Simulation summary

Within PBEsol, the band of the bend of OH bonded to Hf and Si (mixed with the Si-O stretch of OH bonded to Si; bend of OH bonded to Si; 2 modes per cell) at the reacting site before the step Hf-O-H* + Ti(OMe)4 → Hf-O-Ti(OMe)3* + MeOH (earlier: HfCl4 binds at O-H and loses Cl as HCl, then H2O replaces the grafted group's Cl with OH, releasing HCl (three times)) on α-cristobalite SiO₂(101) with a single-silanol density of 4.9 nm⁻² (1.6 nm² supercell) (remark: not checked against measurements; rough, from few k-points) is found to have an integrated IR absorption intensity per cell, summed over both in-plane polarisations of 430 km/mol.
gaseous Ge(OH)(OiPr) (name: hydroxo(isopropoxo)germanium) was studied in G0W0@ωB97X-D3(BJ)//ωB97X-D3(BJ), where its ionization energy of occupied level 7, counted from the highest, degenerate levels grouped equals 13.5 eV, its ionization energy of occupied level 8, counted from the highest, degenerate levels grouped equals 14.0 eV, its ionization energy of occupied level 9, counted from the highest, degenerate levels grouped equals 14.3 eV, its ionization energy of occupied level 10, counted from the highest, degenerate levels grouped equals 15.0 eV, its ionization energy of occupied level 11, counted from the highest, degenerate levels grouped equals 15.6 eV and its ionization energy of occupied level 12, counted from the highest, degenerate levels grouped equals 16.8 eV.
Within r2SCAN, an O atom (bonded to 1 In and 2 Zn; 2.65 Å from the defect) at an O vacancy holding one H (charge -1; as H on metal; the missing O was bonded to 2 In and 1 Ga; nearest metals Ga at 1.6 Å, In at 1.7 Å, In at 2.4 Å, Zn at 3.3 Å and Zn at 3.7 Å) in a-InGaZnO (In:Ga:Zn = 5:1:6) (remark: such values missed their lab check; a learned potential made the glass; it may ionize in a larger cell; metals trap two of the electrons, and in HSE06 such forms are almost never as stable as charge +1) is found to have an oxygen-17 quadrupolar coupling C_Q of 3.86 MHz and an EFG tensor asymmetry of 0.54.
Within LDA, a (111) superlattice of rock-salt MgO and CaO (3 and 1 cation planes in turn, stress-free, space group R-3m, pseudocubic axes a ≤ b ≤ c, single domain at 0 K and fixed strain) (remark: not checked against measurements; r2SCAN+rVV10 misses the rise in permittivity seen in real (Be,Mg)O films) is found to have a Tr(ε_static)/3 of 11.3, a zero-frequency relative permittivity along the layer normal of 11.4, a static dielectric constant ε0 in the a direction of 11.3, a static relative permittivity along the b axis of 11.3 and a static dielectric constant along c of 11.3.
nitrogen substituting for oxygen near the interface of amorphous Al₂O₃ on amorphous InGa₃Zn₂O₈ (layer: amorphous Al₂O₃, distance from interface 1: 5.2 Å, bonded atoms: 4 Al) was studied in HSE06 (remark: one site in one model; not converged with the cell's size; this method missed its lab check), where its effective electron correlation energy, U_eff, of the defect in charge state 0 equals 0.44 eV.
Cl_O–Zr_Al in alpha-Al₂O₃ (charge 0, spin 1, about C1 symmetry, nucleus: O with 3 Al at 1.78 to 1.92 Å and 1 Zr at 2.11 Å, 2.11 Å from the atom with the most spin) was studied in HSE06 (remark: the ground state is unsure), where its isotropic ¹⁷O hyperfine constant A_iso equals -1.22 MHz, its axial component of the ¹⁷O hyperfine tensor, (A∥ − A_iso)/2 equals 2.52 MHz, its spin density integrated over the atom's Voronoi cell equals 0.105 electrons and its site-projected net spin of p character (PAW sphere) equals 0.026 electrons.
Within r²SCAN-D4//ωB97X-D3(BJ), the vapor-phase ligand metathesis of SiH₃N(CH₃)₂ with SiCl(CH₃)₃ giving SiH₂ClN(CH₃)₂ and SiH(CH₃)₃ (remark: not checked against measurements) is found to have a heat of reaction ΔH at 298 K of 0.8 kJ mol⁻¹.
the aqueous cleavage of the Si-C bond of SiF3-C≡CH (a cluster model of a low-k film, as made or after a plasma) by OH⁻ (with 3 extra explicit water molecules and 1 M etchant, via an associative route other than the lowest route identified) was studied in ωB97M-V/SMD//B3LYP-D4 (remark: this method missed its lab check; rough, as a constrained structure stands in for a saddle), where its effective activation Gibbs energy at 25 °C (maximum rise above the lowest preceding minimum, reactants included) equals 84.2 kJ mol⁻¹.
Within LAK on r²SCAN geometries, a Zn atom (bonded to 5 O at 2.00 to 2.13 Å) in a-InGaZnO (In:Ga:Zn = 4:1:1) (no defects, quench #7) (remark: such values missed their lab check; a learned potential made the glass) is found to have a ⁶⁷Zn NMR quadrupolar coupling parameter C_Q of -11.2 MHz.
Within r2SCAN, the bound Cl–vacancy pair, with the vacancy on the O site, in RuO₂ (P4₂/mnm, No. 136) (Cl coordinated by 3 Ru and 5 O, vacancy formation energy included, Cl from HCl releasing H₂, removed O referenced to elemental O) (remark: not checked against measurements; run without spin, though r2SCAN would give the crystal moments) is found to have a heat of solution without zero-point correction of 3.71 eV and a solution energy E_sol including zero-point energy of 3.73 eV.
Within HSE06, Ti_Zr–Oᵢ in monoclinic ZrO₂ (P2₁/c, No. 14) (global-minimum configuration found for each charge state) (remark: the supercell may bias an open shell's anisotropy; not checked against measurements) is found to have a slope of defect formation energy vs. (001) biaxial tensile strain, charge state +1, Fermi level at VBM of 95 meV/% and a ∂E_form/∂ε for [100] uniaxial loading with free lateral relaxation, tensile strain positive, charge +1, Fermi energy at the VBM of 12 meV/%.
the vapor-phase ligand metathesis of ScH₂Cl with SiH₄ giving ScH₃ and SiH₃Cl was studied in ωB97X-D3(BJ), where its Sc–Cl interatomic distance for the bond that reacts in the first reactant equals 2.29 Å, its Mayer bond order in reactant 1 of the Sc–Cl bond involved in the reaction equals 1.01, its Hirshfeld charge of Sc in the first reactant equals 0.72 e, its r(Si-H) for the reacting bond of reactant 2 equals 1.48 Å, its Mayer's bond order for the reacting silicon-hydrogen bond in the second-listed reactant equals 0.96 and its Hirshfeld (stockholder) charge of silicon in the second reactant equals 0.29 e.
Within r²SCAN ΔSCF on r²SCAN+rVV10 geometries, a surface Si atom (bonded to O, Si and Ge, and to O of the adsorbate; 1.4 Å below the adsorbate-free surface's top heavy atom) beside reacted hexafluoroacetylacetone (enol) (inserted into a surface Ge-Si bond) on (100) surface of Si₀.₅Ge₀.₅ with each dimer capped by OH at silicon and H at germanium, the groups alternating sides along the row (0.82 nm⁻² coverage) (remark: its lab check passed, but had no case like this; one random arrangement of the alloy; other products may be lower) is found to have a Si 2p3/2 BE (vs. E_vac of the adsorbate-free surface, one-point calibration to experiment) of 105.41 eV, a Si 2p3/2 core-level shift with respect to the substrate line of 1.77 eV, an initial-state Si 2p3/2 chemical shift referenced to the substrate signal of 1.01 eV and a screening component of the substrate-referenced silicon 2p3/2 binding-energy shift of 0.76 eV.
the gas-phase dissociative electron attachment e⁻ + TeCl(NEt2) → TeCl + NEt2⁻ was studied in PBE0-D3(BJ)//ωB97X-D3(BJ) (remark: not checked against measurements), where its reaction threshold energy from thermochemistry at 0 K equals 1.32 eV.
Within r²SCAN with semicore states, an O atom (bonded to 2 In and 2 Ga at 1.90 to 2.49 Å) in amorphous indium-gallium oxide (1:2 In:Ga) (no defects, quench #6) (remark: such values missed their lab check; a learned potential made the glass) is found to have an oxygen-17 quadrupolar coupling C_Q of -3.45 MHz.
the reaction TiI4(g) + 4 SiH2Cl2(g) → TiSi2(s) + SiCl2(g) + SiI2(g) + 6 HCl(g) + 2 HI(g) was studied in r²SCAN+rVV10//rev-vdW-DF2 (remark: this method missed its lab check, putting depositions too far uphill), where its electronic energy change of the reaction, ΔE equals 9.66 eV, its ΔG_rxn (200 °C, each gas at 1 bar) equals 6.26 eV, its ΔG_rxn (300 °C, each gas at 1 bar) equals 5.62 eV and its ΔG_rxn (400 °C, each gas at 1 bar) equals 4.97 eV.
a single adatom of W on Cu(100) with one quarter of its top-layer sites taken by Ir was studied in RPBE (remark: the same calculation in r2SCAN+rVV10 missed its lab check on metal adatoms; the adatom is metastable, as it's lower once it enters or rearranges the surface; the adatom is partly embedded, or the surface buckles under it; the added element's arrangement is assumed), where its adatom adsorption energy, E_ads = E(slab+atom) − E(slab) − E(atom) equals -4.874 eV.
SiH3CH3 adsorbed on Mo/Si-terminated tetragonal MoSi2(110) was studied in r²SCAN+rVV10//rev-vdW-DF2 (remark: the same calculation in rev-vdW-DF2 missed its lab check), where its E_ads (negative if bound) equals -1.48 eV and its formation energy (gas-phase references: CH₄, SiH₄, H₂) equals -1.22 eV.
Within DD-RSH-CAM, Mg on Al's site in Al2SbAs (P-4m2) (an ordered alloy) (remark: spin-orbit coupling matters here, and is left out; may be too deep; not converged with the cell's size; this method missed its lab check) is found to have a (0/−1) defect level above the top of the valence band of 0.36 eV and a (0/−1) defect level below the bottom of the conduction band of 1.06 eV.
Within DD-r²SCAN, C on O's site next to interstitial H in HfZrO4 (Pc) (on the O site with 1 Hf + 2 Zr neighbours at a mean 2.11 Å, net spin 0 μB at charge +1 and 1 μB at charge 0) (remark: a lower electronic state was found; one charge is never the lowest (negative U); such values missed their lab check) is found to have a vertical excitation energy from the defect level to the CBM, initial charge state 0 of 5.42 eV.
Within DD-PBE0 on HSE06 geometries, Hf on Al's site next to Ti on Al's site in wurtzite AlN (P63mc) (charge 0, spin 1, about C1 symmetry, nucleus: Al with 4 N at 1.86 to 1.91 Å, 3.2 Å from the atom with the most spin) (remark: the isotropic part lacks core polarization) is found to have a ²⁷Al Fermi contact coupling A_iso of 10.6 MHz and a b(²⁷Al) = (A∥ − A_iso)/2 of 0.83 MHz.
Within LAK on r²SCAN geometries, an In atom (bonded to 6 O; 3.58 Å from the defect) at interstitial H (charge +1; as a hydroxyl; nearest metals Ga at 2.3 Å, Ga at 2.6 Å, In at 2.8 Å, Zn at 2.9 Å and In at 3.0 Å) in amorphous InGaZnO4 (cooled at 3 K/ps) (remark: such values missed their lab check, which had only other elements; a learned potential made the glass; includes a lasting rearrangement of the glass) is found to have a ¹¹⁵In quadrupole coupling C_Q (eQV_zz/h) of 128 MHz.
vacancy-compensated Hf-doped Al₀.₇₅Sc₀.₂₅N in the layered hexagonal phase, kept flat, with 6.25% Hf and 2.08% vacancies per cation site (+1% biaxial strain relative to the wurtzite phase's (0001) plane, one Al₃₂Sc₁₂Hf₃N₄₈ SQS cell) was studied in r2SCAN (remark: not checked against measurements), where its a-axis length equals 3.309 Å and its c-axis lattice constant equals 4.463 Å.
A surface Zn atom (bonded to 4 O; 1.3 Å below the adsorbate-free surface's top heavy atom; one of 3 alike) beside intact adsorbed Si2H6 on (0001) face of wurtzite-structure ZnO after hydroxylation, carrying 5.6 OH bridges per nm² (0.92 nm⁻² coverage) was studied in HSE06 ΔSCF on r²SCAN+rVV10 geometries (remark: its lab check passed, but had no case like this; the slab has an unscreened polarization field; the slab's own field lowers the top's lines by roughly 0.2 eV against the substrate's; its calibration, in a metal, may not carry over; at best metastable, as a reacted form is lower; a bond of the surface opens), where its Zn 2p3/2 BE (vs. E_vac of the adsorbate-free surface, one-point calibration to experiment) equals 1024.74 eV.